Simulation summary

With MEAM (force field), we obtain for the (0001) surface of hcp Pd (space group P63/mmc) (11.4 Å film) a specific surface energy of 1.38 J/m2. Experiment gives Pd (fcc, Fm-3m) a mean surface energy of 2.1 J/m².
With DFT-PBEsol, we obtain for a (100)-oriented surface of Sc4InN5 (space group C2/m) (4.6 Å slab) a specific surface energy of 3.38 J/m2.